First-principles data

According to DFT-r2SCAN, Au replacing In (AuIn) in ordered In$_{0.5}$Al$_{0.5}$P in P-4m2, No. 115 (remark: this charge state isn't settled) has a closest gold–phosphorus distance, charge state 0 of 2.46 angstrom and an off-center displacement of Au (charge state 0) of 0.01 angstrom.